When a substitutional Ge impurity at the Al site paired with a N vacancy defect (Ge_Al–v_N) in wurtzite AlN (charge -2, atom: Al with 3 N at 1.88 to 1.91 Å and 1 Ge at 2.36 Å, 2.4 Å from the defect) is calculated with r2SCAN ΔSCF (remark: such values missed their lab check, which had only other elements), the Al 2p binding energy shift with respect to the pristine bulk is -1.61 eV, the Al 2p BE shift due to initial-state effects, relative to the perfect lattice is -1.14 eV and the core-hole screening component of the aluminum 2p XPS chemical shift vs. the defect-free crystal is -0.47 eV.
When a substitutional Cd impurity at the In site paired with a substitutional Cd impurity at the In site (Cd_In–Cd_In) in zincblende InP in #216 (charge -1, spin 1/2, about C2v symmetry, nucleus: In with 4 P at 2.52 to 2.57 Å, 2.52 Å from the atom with the most spin, mean of 2 alike) is calculated with HSE06 (remark: probably depends on the cell's size; the isotropic part lacks core polarization), the A_iso(¹¹⁵In) is -79.0 MHz and the anisotropic ¹¹⁵In hyperfine interaction constant b (A∥ = a + 2b) is -1.65 MHz.
We ran harmonic transition-state theory on r2SCAN+rVV10//rev-vdW-DF2 on dissociation of adsorbed O₂ into 2 adsorbed O on Ir(111) precovered with 2.5 N,N'-dimethylacetamidinate per nm² (1.61 nm² cell, Me-amd: N,N'-dimethylacetamidinate) (remark: the same calculation in rev-vdW-DF2 missed its lab check on clean surfaces' barriers; an adsorbed state may be short-lived) and found that its lg(k_fwd/s⁻¹) at 200 °C is 11.8, its lg(k_fwd/s⁻¹) at 300 °C is 12.0 and its lg(k_fwd/s⁻¹) at 400 °C is 12.2.
When the protonolysis reaction SiBr₄(g) + CH₃SH(g) → SiBr₃SCH₃(g) + HBr(g) is calculated with ωB97M-V//ωB97X-D3(BJ), the Eckart-barrier tunneling enhancement factor at the highest saddle point at 100 °C is 1.1, the Eckart-barrier tunneling enhancement factor at the highest saddle point at 200 °C is 1.1, the Eckart-barrier tunneling enhancement factor at the highest saddle point at 300 °C is 1 and the Eckart-barrier tunneling enhancement factor at the highest saddle point at 400 °C is 1.
We ran r2SCAN on an In atom (bonded to 7 O at 2.09 to 2.35 Å) in amorphous In-Ga oxide (In:Ga = 3:1) (defect-free, quenched sample 6) (remark: such values missed their lab check, which had only other elements; a learned potential made the glass) and found that its nuclear quadrupole interaction constant C_Q(¹¹⁵In) is -186 MHz and its η (EFG) is 0.62.
We ran BEEF-vdW on rescaled rev-vdW-DF2 geometries on inward N diffusion at W(100) (1.2 N/nm², most stable site at depth ≤ 2.15 Å → most stable site at 2.15–4.3 Å depth) (remark: the same calculation in rev-vdW-DF2 missed its lab check) and found that its overall classical barrier height (ZPE excluded) is 1.33 eV.
When WZ AlN(0001) between (0001)-oriented ruthenium plates with no voltage across them (8 cation planes thick, hcp Ru strained to fit the film, abrupt single-domain model, with 1 N added for each outermost cation at its top interface, at the bottom electrode) is calculated with PBEsol with a finer k-mesh on r2SCAN+rVV10 geometries (remark: the same calculation in r2SCAN+rVV10 missed its lab check; includes any change in the interface's bonding), the n-type Schottky barrier for P away from the electrode relative to P toward it is -0.05 eV.
When a substitutional Br impurity at the P site (Br_P) in cubic GaP is calculated with r2SCAN with HSE06 band edges, the zero-phonon line for hole capture in charge state +1 is 1.55 eV, the structural relaxation energy after a defect of charge +1 captures a hole is 0.10 eV and the FWHM at 300 K of the luminescence from hole capture by a centre of charge +1 is 0.17 eV.
We ran r2SCAN+rVV10 on W(NtBu)2(NMe2)2 adsorbed on Si(111), with one Cl on each top Si atom (non-dissociative adsorption, θ = 0.65 nm⁻²) (remark: not checked against measurements; the gap nearly closes, so it's sensitive to the cell and method) and found that its E_slab+ads − E_slab − E_ads,free is -0.65 eV.
We ran HISS on V_O defect in the interface region of a-La₂O₃ on a-HfO₂ (0.5 Å into the amorphous La2O3 from interface 1, total charge 0, reaction: the O vacancy + H2 → 2 H on its cations) (remark: one path at one site in one model; the H2 is bound to the site; a doubtful saddle; no saddle lies above both ends; not checked against measurements) and found that its apparent activation energy relative to the separated neutral site and gas-phase H₂ is 0.20 eV.
We ran rev-vdW-DF2 on HF adsorbed on Rh(111) already carrying 9.9 F adatoms per square nanometre (1.01 nm² surface supercell) (remark: this method missed its lab check on clean surfaces; an adsorbed state may be short-lived) and found that its chemisorption or physisorption energy (negative if bound) is -0.73 eV.
We ran r2SCAN on a Zn atom (neighbours O at 2.02, 2.03, 2.04, 2.07 and 2.16 Å; nearest metal Ga at 2.92 Å) in a-GaZnO (Ga:Zn = 5:1) (quenched structure 7, no defects) (remark: not checked against measurements; a learned potential made the glass) and found that its initial-state chemical shift of the Zn 1s binding energy from its mean in the defect-free film is -0.07 eV.
We ran r2SCAN+rVV10 on layered hexagonal GaN co-doped with 8.33 cat% Li and 16.7 cat% Si, held flat (zero stress, one Ga₃₆Si₈Li₄N₄₈ special quasirandom structure (SQS)) and found that its volume/cation is 21.18 Å^3 and its lattice constant ratio (c/a) is 1.394.
We ran r2SCAN on S on O's site next to interstitial H in monoclinic HfO2 in P21/c (in its lowest form at each charge) (remark: not checked against measurements) and found that its min eig(Pij), elastic dipole tensor, q = +1, EF − E_VBM = 0 (positive for expansion) is -1.2 eV, its intermediate principal value of the force dipole tensor (elastic dipole, positive for dilation of the crystal) in the +1 charge state, EF at the valence band top is 9.8 eV and its largest elastic dipole eigenvalue at charge +1, Fermi energy at the valence-band maximum (positive if the lattice expands) is 22.4 eV.
We ran HSE06-D3(BJ)//r2SCAN+rVV10 with a ωB97M-V cluster correction on the etch step (*Ge)2(*GeH)Si(OH) + H2O(g) + H2O(g) → (*Ge)2Si(OH)2 + *GeH2 + H2O(g) (H2O breaking the Si-Ge dimer bond, with a second H2O as the proton's relay) on dimer-reconstructed (100) face of Si₀.₅Ge₀.₅ with OH bound to each dimer's silicon atom and H to its germanium partner, alternating sides along the row (Si site with initial bond lengths Si-O 1.66 Å and Si-Ge 2.39, 2.39, 2.46 Å, breaking the 2.46 Å bond, 1.22 nm² cell) (remark: r2SCAN+rVV10 missed its lab check on barriers; a higher saddle may lie on the way; one random arrangement of the alloy) and found that its E_act (adsorbed reactants → TS) is 1.13 eV, its ΔETS vs. isolated reactants is -0.10 eV and its E(TS) − E(adsorbed products) is 1.23 eV.
We ran HSE06 on a substitutional Pb impurity at the As site (Pb_As) in alpha-As₂Se₃ (4e Wyckoff site, 3 Se neighbours, mean distance 2.43 Å) (remark: not checked against measurements) and found that its highest thermodynamically stable charge state is 1 e and its lower limit of the stable charge states is -1 e.